Calculated properties

crystal & space group & case & theory & remark & result \\
\hline
gas-phase reaction SiH3F → SiHF + H2 & - & - & PBE0-D3(BJ) & - & size of the transition state's single imaginary frequency 1202 1/cm; shortest Si-H distance in the transition state (breaking bond) 1.508 Å; longest Si-H distance in the transition state (breaking bond) 1.674 Å; TS distance of the nascent H–H bond 1.248 Å \\
single Ni adatom at a close-packed step on the Mo(110) surface & - & - & RPBE & the same calculation in r2SCAN+rVV10 missed its lab check on barriers & diffusion barrier for hops on the terrace above the step 0.404 eV; ledge diffusion barrier, hopping at the foot of the step 0.439 eV; activation energy for step descent via the exchange mechanism, starting at the upper edge 0.950 eV; Ehrlich–Schwoebel barrier for exchange (step-descent saddle energy minus terrace saddle energy) 0.704 eV \\
polar o-phase (Pca21) HfO2 (011) film with 3 layers of metal ions and vacuum on both sides & - & bulk P ∥ c, clean slab, +/− faces set by P as cut & r2SCAN+rVV10 & not checked against measurements; the film left that phase as it relaxed, and what it became depends on the search & average cation Bader charge in cation layer 1 (counted from the positive polar surface) 2.57 e; average cation Bader charge in cation layer 2 (counted from the positive polar surface) 2.62 e; average cation Bader charge in cation layer 3 (counted from the positive polar surface) 2.57 e \\
Te-site Cl in free-standing 2H-WTe2 single layer & - & - & rev-vdW-DF2 & depends on the cell's size; a carrier spreads over the cell; such values missed their lab check & (+1/0) defect level above the top of the valence band 0.77 eV; (+1/0) defect level below the bottom of the conduction band 0.32 eV; position of the +1/0 defect transition level relative to E_vac -4.12 eV; (0/-1) defect level above the top of the valence band 0.95 eV; (0/-1) defect level below the bottom of the conduction band 0.14 eV; position of the 0/-1 defect transition level relative to E_vac -3.94 eV \\
tantalum metal (Ta) & Im-3m, cubic & under equibiaxial tensile strain in the (111) plane, relaxed along the normal & DFT-r2SCAN & - & stiffness of the softest long-wavelength acoustic mode at 4% biaxial strain 32.2 GPa; stiffness of the softest long-wavelength acoustic mode at 6% biaxial strain 26.2 GPa \\
amorphous In-Ga-Zn-O (In:Ga:Zn = 4:1:1) & - & O atom (bonded to 4 In; 3.40 Å from the defect) at an O vacancy (charge 0; the missing O was bonded to 4 In; nearest metals In at 1.6 Å, In at 2.0 Å, In at 2.2 Å, In at 2.6 Å and Ga at 3.7 Å) & LAK on r2SCAN geometries & such values missed their lab check; a learned potential made the glass; it may ionize in a larger cell & C_Q (e²qQ/h) of ¹⁷O -2.52 MHz \\
gas-phase dissociative ionization e⁻ + GeH3(SMe) → GeH3⁺ + SMe + 2 e⁻ & - & - & r2SCAN-D4//ωB97X-D3(BJ) & not checked against measurements & 0 K thermochemical limit for the reaction 11.16 eV \\
amorphous InGaZnO4 with a low mass density of 5.53 g cm⁻³ & - & Ga atom (bonded to 4 O at 1.83 to 1.88 Å), quenched sample no. 4, free of defects & r2SCAN with semicore states & such values missed their lab check; a learned potential made the glass & ⁷¹Ga NMR quadrupolar coupling parameter C_Q 11.3 MHz \\
one Kr atom on free-standing graphene with a ten-atom hole (two fused rings) whose 8 rim atoms each carry one H & - & - & rev-vdW-DF2 on r2SCAN+rVV10 geometries & r2SCAN+rVV10 missed its lab check on the few such cases measured & E_ads (physisorption, negative = bound) -0.129 eV \\
TiN(100) (clean surface) & - & reaction Hf(NMe2)4 → C8H23HfN4* + H* (by C-H scission, on the surface's metal atoms; Hf(NMe2)4 = tetrakis(dimethylamido)hafnium) at a full inhibitor layer of pyridine (bound by pyridine → C5H4N* + ½ H2; 4.5 per nm²), less one molecule per cell,, slab cell with a surface area of 1.78 nm² & optB88-vdW//r2SCAN+rVV10 & not checked against measurements; a higher saddle may lie on the way & energy of the transition state with respect to the separated reactants 1.52 eV; ΔETS = ETS(with inhibitor) − ETS(without inhibitor), best site on each surface 3.29 eV \\
the gas-phase dissociation CH2FCHF2 → CH2FCF2 + H & - & parent molecule: 1,1,2-trifluoroethane & CCSD(T)//ωB97X-D3(BJ) & not checked against measurements & bond dissociation energy D_0 4.33 eV \\
*CH3OH → *CH2OH + *H on the Al/Ir-terminated IrAl(110) facet & - & - & r2SCAN+rVV10//rev-vdW-DF2 & not checked against measurements & ΔrE for separately adsorbed species -0.43 eV \\
gas-phase reaction cyclo[CH2CH2CH2CH2CH2CH2] → cyclo[CH2CH2CH2CH2CH2CH] + H & - & - & PBE0-D3(BJ) & - & enthalpy change for the reaction at 298 K 395.0 kJ/mol; entropy change on reaction at a temperature of 298 K and a pressure of 1 bar 141 J/(mol K) \\
lithium tantalate (LiTaO3) & R3c, rhombohedral & LiNbO3 prototype, [10-1-1] tensile loading, all other stresses zero & DFT-r2SCAN & - & Cauchy stress at 1% tensile strain 2.40 GPa; Cauchy stress at 2.5% tensile strain 5.44 GPa; Cauchy stress at 5% tensile strain 8.88 GPa; Cauchy stress at 6.2% tensile strain 9.90 GPa; Cauchy stress at 7.5% tensile strain 10.5 GPa; Cauchy stress at 8.8% tensile strain 10.6 GPa \\
gas-phase DEA channel SO(OH)2 + e⁻ → SO(OH) + OH⁻ & - & parent molecule: sulfurous acid & r2SCAN-D4//ωB97X-D3(BJ) & not checked against measurements & 0 K thermochemical limit for the reaction 1.38 eV \\
t-phase Hf0.5Zr0.5O2 (space group P42/nmc) with 6.25 cation% Ge & - & fully relaxed, single Hf15Zr15Ge2O64 SQS & r2SCAN+rVV10 & the cell is held, and may deform if free & effective polar phonon frequency ω_eff 188 1/cm \\